According to HSE06 hybrid DFT, Cu_Zn–S_O in wurtzite OZn (P63mc) (charge +1, spin 1, about Cs symmetry, nucleus: O with 1 Cu at 1.90 Å and 3 Zn at 2.02 to 2.03 Å, 1.9 Å from the atom with the most spin) has a net p spin on the atom (in its PAW sphere) of 0.212 electrons.